Computed values

Calculations on a Ga atom (bonded to 4 O; 3.59 Å from the defect) at interstitial H (charge -1; as H on metal; nearest metals Ga at 1.6 Å, Ga at 3.3 Å, Zn at 3.5 Å, Zn at 3.5 Å and Ga at 3.6 Å) in InGaZnO4 (amorphous, low density, 4.75 g/cm³) with HSE06 on r2SCAN geometries (remark: such values missed their lab check; a learned potential made the glass; usually not the lowest form at this charge; includes a lasting rearrangement of the glass) yield a quadrupole coupling C_Q of ⁷¹Ga of -18.3 MHz.